DFT results

formula & system & method & remark & thermochemical threshold energy at 0 K [eV] \\
\hline
electron-attachment-induced dissociation of gaseous OF into O⁻ and a neutral fluorine atom & - & PBE0-D3(BJ)//ωB97X-D3(BJ) & not checked against measurements & 0.91 \\
gas-phase dissociative electron attachment e⁻ + GeMe2(OH)2 → GeMe(OH)2⁻ + CH3 & - & ωB97M-V//ωB97X-D3(BJ) & not checked against measurements & 1.53 \\
gas-phase ion-pair formation e⁻ + Hf(NHMe)4 → Hf(NHMe)3⁺ + NHMe⁻ + e⁻ & - & PBE0-D3(BJ)//ωB97X-D3(BJ) & not checked against measurements & 9.27 \\
the gas-phase dissociative ionization e⁻ + MnBr(CO) → MnBr + CO⁺ + 2 e⁻ & - & B2GP-PLYP-D3(BJ)//ωB97X-D3(BJ) & not checked against measurements; spin-contaminated & 14.32 \\
gas-phase dissociative ionization e⁻ + HCOOMe → OCH3 + HCO⁺ + 2 e⁻ & parent molecule: methyl formate & ωB97M-V//ωB97X-D3(BJ) & - & 12.40 \\
the gas-phase dissociative ionization e⁻ + BF3(SMe2) → BF3⁺ + Me2S + 2 e⁻ & - & B2GP-PLYP-D3(BJ)//ωB97X-D3(BJ) & not checked against measurements & 15.84 \\
gas-phase dissociative ionization e⁻ + SiH2(NMe2)2 → SiH2(NMe2) + NMe2⁺ + 2 e⁻ & - & PBE0-D3(BJ)//ωB97X-D3(BJ) & not checked against measurements; a ground state's spin is unsure; the ion is taken intact, though it has a lower isomer & 12.42 \\
dissociative electron attachment to gas-phase TiF₂Cl₂ yielding Cl⁻ and TiF₂Cl & - & r2SCAN-D4//ωB97X-D3(BJ) & not checked against measurements & 0.71 \\